{"formula": "NaSnN", "sg": "P63mc, hexagonal", "xc": "hybrid DFT (HSE06)", "calculated band gap [eV]": 1.79}
{"formula": "LuAlTeO6", "sg": "P312, trigonal", "xc": "hybrid DFT (HSE06)", "calculated band gap [eV]": 5.38}
{"formula": "LiZnSb", "sg": "F-43m", "xc": "hybrid DFT (HSE06)", "calculated band gap [eV]": 1.12}
{"formula": "LiZn3AsSe2", "sg": "Imm2, orthorhombic", "xc": "hybrid DFT (HSE06)", "calculated band gap [eV]": 1.82}
{"formula": "LaAgGeS4", "sg": "Ama2", "xc": "hybrid DFT (HSE06)", "calculated band gap [eV]": 2.17}
{"formula": "LiAg2IBr2", "sg": "I-4m2", "xc": "DD-RSH-CAM with spin-orbit coupling", "calculated band gap [eV]": 4.15}
{"formula": "CaB2O2S2", "sg": "R-3, rhombohedral", "xc": "DFT (r2SCAN)", "calculated band gap [eV]": 4.60}
{"formula": "BaPd2Tl2", "sg": "I4/mmm, tetragonal", "xc": "DFT (r2SCAN)", "calculated band gap [eV]": 0.00}
{"formula": "Pb2DyTaO6", "sg": "C2, monoclinic", "xc": "DFT (PBEsol)", "remark": "4f levels left out", "calculated band gap [eV]": 2.85}
{"formula": "BaPb", "sg": "Cmcm, orthorhombic", "xc": "r2SCAN+rVV10", "calculated band gap [eV]": 0.00}
{"formula": "Pt4AgCdP", "sg": "P4/mmm, tetragonal", "xc": "DFT (PBEsol)", "calculated band gap [eV]": 0.00}
{"formula": "monoclinic aluminium niobate", "sg": "C2/m, monoclinic", "xc": "hybrid DFT (HSE06)", "calculated band gap [eV]": 4.67}
{"formula": "α-selenium(IV) oxide", "case": "start: r²SCAN", "xc": "GW (G₀W₀@r2SCAN)", "calculated band gap [eV]": 5.81}
{"formula": "KBaScF6", "sg": "Imm2", "xc": "hybrid DFT (HSE06)", "calculated band gap [eV]": 8.15}
{"formula": "KIO3", "sg": "Pna21", "xc": "DD-r2SCANH with spin-orbit coupling", "calculated band gap [eV]": 5.14, "measured": "KIO3 (P1): optical gap = 4.02 eV (single crystal, 298 K, optical absorption edge)"}
{"formula": "β-boron trioxide", "xc": "hybrid DFT (HSE06)", "calculated band gap [eV]": 10.64, "measured": "B2O3 (phase not stated): band gap = 9.0 eV"}